DFT results

monoclinic La$_{3}$Cu$_{4}$Au$_{2}$ [C2/m] by DFT (r2SCAN) -> theoretical E$_{g}$ (with SOC) 0.00 eV
RhPt6Cu2 [P42/mnm] by DFT (r2SCAN) -> real part of the dielectric constant at a wavelength of 633 nm -21, imaginary part of the relative permittivity at 633 nm 27
orthorhombic HfZr$_{2}$Bi$_{3}$ [Cmcm] by r²SCAN+rVV10 -> magnitude of C$_{Q}$(Zr) 11.9 MHz, highest zero-field quadrupole resonance frequency of the Zr nuclei 3.48 MHz
triclinic C$_{6}$H$_{4}$O$_{4}$N$_{2}$·2H$_{2}$O [P$\bar{1}$] by hybrid DFT (HSE06) -> theoretical lowest direct bandgap 3.98 eV, theoretical E$_{g}$ (with SOC) 3.91 eV
tetragonal RaPbBr$_{4}$ [P4/mmm] by r²SCAN with spin–orbit coupling -> spin-splitting energy ΔE (VB) 0.00 meV, spin-splitting parameter α of the valence band 0.00 eV Å, spin-orbit-induced spin splitting in the conduction band 0.00 meV, linear spin-splitting coefficient of the conduction band 0.00 eV Å
KHgI3 [Pna21] by r²SCAN+rVV10 -> valence-band separation E$_{v1}$ − E$_{v2}$ 0.05 eV
Sc6SnGe2Se3 [C2/m] by DFT (r2SCAN) -> Im ε$_{inter}$ at ħω = 3 eV 10, Im ε$_{inter}$ at ħω = 5 eV 7.9
orthorhombic TlNpSbO₆ [Imma] by hybrid DFT (HSE06) -> theoretical lowest direct bandgap 3.03 eV
Sr2Rh4IrSn3 [P-4m2] by DFT (r2SCAN) -> mean Bader effective charge Q$_{B}$ of Sr 1.42 e, mean Bader effective charge Q$_{B}$ of Rh -0.78 e, mean Bader effective charge Q$_{B}$ of Ir -0.64 e, mean Bader effective charge Q$_{B}$ of Sn 0.30 e
orthorhombic Hf$_{2}$AgC [Cmcm] by DFT (r2SCAN) -> Fermi-level density of states 0.49 per eV per atom
Li2AgSiF8 [Cmmm] by DFT (r2SCAN) -> effective mass of electrons along the crystallographic b axis 8.7 m₀, m$_{e}$*[001] 18 m₀
trigonal WMo$_{2}$ [P$\bar{3}$m1] by DFT (r2SCAN) -> E$_{f}$ 0.00 eV atom⁻¹
La3Zn9Ga2 [Immm] by DFT (r2SCAN) -> stiffness coefficient c$_{11}$ 130 GPa, stiffness coefficient c$_{12}$ 58.2 GPa, stiffness coefficient c$_{13}$ 28.1 GPa, stiffness coefficient c$_{22}$ 81.0 GPa, stiffness coefficient c$_{23}$ 64.4 GPa, stiffness coefficient c$_{33}$ 115 GPa
tetragonal K$_{2}$NiF$_{5}$ [P4/mmm] by hybrid DFT (HSE06) -> theoretical electronic band gap 3.67 eV
olivine iron phosphate [Pnma] by r²SCAN+U -> electron effective mass for density of states calculations 23 m₀, conduction band effective density of states N$_{c}$ at room temperature 2.8e+21 cm^-3, energy of the next same-spin conduction band above the lowest conduction band 0.00 eV, m$_{h}$ 5.1 m₀, density of states effective mass of holes 7.8 m₀, N$_{V}$ (300 K) 5.5e+20 cm^-3
orthorhombic Sr$_{2}$Pt$_{2}$Cd [Immm] by DFT (r2SCAN) -> stiffness coefficient c$_{44}$ 23.0 GPa, stiffness coefficient c$_{55}$ 28.4 GPa, stiffness coefficient c$_{66}$ 36.0 GPa
rhombohedral Sc$_{8}$OS$_{3}$ [R$\bar{3}$m] by DFT (r2SCAN) -> electron occupation of the 3d subshell per scandium atom 1.8, occupied Sc 3d band center relative to the Fermi level -1.77 eV, electron occupation of the 2p subshell per oxygen atom 5.0, occupied O 2p band center relative to the Fermi level -6.46 eV, electron occupation of the 3p subshell per sulfur atom 4.7, occupied S 3p band center relative to the Fermi level -5.60 eV
rhombohedral Ca$_{4}$MgZnIn$_{2}$ [R$\bar{3}$m] by DFT (r2SCAN) -> Im ε$_{inter}$ at ħω = 3 eV 6.9, Im ε$_{inter}$ at ħω = 5 eV 2.7
orthorhombic Fe$_{5}$Co$_{6}$Zn [Immm] by DFT (r2SCAN) -> d$_{NN}$(Fe–Co) 2.42 Å, d$_{NN}$(Co–Zn) 2.48 Å
triclinic C$_{14}$H$_{18}$N$_{2}$Ni$_{2}$O$_{14}$ [P$\bar{1}$] by hybrid DFT (HSE06) -> theoretical electronic band gap 4.04 eV
cubic Ni$_{5}$CoS$_{8}$ [F$\bar{4}$3m] by DFT (r2SCAN) -> local magnetic moment on Co 1.81 μB
orthorhombic YHfNi$_{10}$ [Pmmm] by DFT (r2SCAN) -> main component V$_{zz}$ of the EFG tensor at Y 7.09 ×10²¹ V/m², EFG asymmetry parameter η at the Y site 0.04, main component V$_{zz}$ of the EFG tensor at Hf 25.3 ×10²¹ V/m², EFG asymmetry parameter η at the Hf site 0.08, magnitude of C$_{Q}$(Hf) 2059 MHz, highest zero-field quadrupole resonance frequency of the Hf nuclei 441 MHz
cubic neptunium arsenide [Fm$\bar{3}$m] by DFT (r2SCAN) -> Bader volume averaged over Np sites 22.4 Å3, Bader volume averaged over As sites 30.1 Å3
Hf3Ni2Pd2P4 [Pm] by DFT (r2SCAN) -> Hf-5d N(E$_{F}$) per eV per Hf atom 0.21, Ni-3d N(E$_{F}$) per eV per Ni atom 0.18, Pd-4d N(E$_{F}$) per eV per Pd atom 0.068, P-3p N(E$_{F}$) per eV per P atom 0.063
CaMn2C2 [Fddd] by DFT (r2SCAN) -> real part of the dielectric constant at a wavelength of 633 nm 4.2, imaginary part of the relative permittivity at 633 nm 14
monoclinic LiAc$_{3}$V$_{2}$O$_{9}$ [C2] by r²SCAN+U -> abs(m$_{spin}$) on V (SOC) 0.73 μB
triclinic Au$_{3}$SnSb$_{3}$ [P$\bar{1}$], 119Sn Mössbauer spectrum by r²SCAN+rVV10 -> chemical isomer shift of tin relative to SnO$_{2}$ or CaSnO$_{3}$ 2.63 mm/s, nuclear quadrupole splitting of Sn 0.72 mm/s, main component V$_{zz}$ of the EFG tensor at Sn -8.45 ×10²¹ V/m², EFG asymmetry parameter η at the Sn site 0.38
cubic K$_{2}$ThTeO$_{6}$ [Fm$\bar{3}$m] by hybrid DFT (HSE06) -> theoretical electronic band gap 5.06 eV
Zr5Ga2C3 [R-3m] by DFT (r2SCAN) -> occupied C 2p band center relative to the Fermi level -2.98 eV
orthorhombic BaMgSnS$_{4}$ [Fdd2] by r²SCAN+rVV10 shifted to the HSE06 gap -> refractive index extrapolated to infinite wavelength 2.16, ε$_{∞}$ 4.66, n at 589 nm 2.25, static electronic birefringence 0.087, Δn(589 nm) 0.105, Abbe value 17
monoclinic La$_{4}$Si$_{4}$I$_{3}$ [C2/m] by r²SCAN+rVV10 -> E$_{f}$ -1.21 eV atom⁻¹
tetragonal LiAgO$_{2}$ [P4$_{2}$/mmc] by hybrid DFT (HSE06) -> theoretical electronic band gap 2.12 eV